Computed values

Q: What does r²SCAN (on a learned potential's structure, mesh ang: 45) give for the Rh Σ19(116) GB with interstitial H (site 1) and S (site 3) plus substitutional H (expanded site) and P (compressed site)?
A: The segregation energy per defect is -0.655 eV and the boundary energy is 0.536 J/m².